{"formula": "Ga6P4SbAs", "sg": "No. 21", "case": "neutral P_Ga (next to 4 P), simulation box of 48 atoms", "xc": "M06-SX", "calculated maximum gap around the Fermi energy [eV]": 0.825, "calculated energy gap between occupied and unoccupied states [eV]": 0.825}
{"formula": "TaNbNiSi2", "sg": "No. 8", "xc": "DFT-r2SCAN", "B_0 [GPa]": 224}
{"formula": "CaScZn4", "sg": "F-43m", "case": "Hf substituting for Sc, 1 in 4", "xc": "DFT-r2SCAN", "unit cell dimension a [angstrom]": 7.526, "average distance from the dopant site to its 16 nearest neighbors [angstrom]": 3.136, "lattice volume change on a per-atom basis [%]": -0.560}
{"formula": "CoCu2Al", "sg": "No. 160", "xc": "DFT-PBEsol", "unit cell dimension a [angstrom]": 2.604, "unit-cell parameter c [angstrom]": 24.10, "density [g/cm³]": 7.497, "mean NN distance [angstrom]": 2.475, "shortest interatomic distance d_min [angstrom]": 2.436}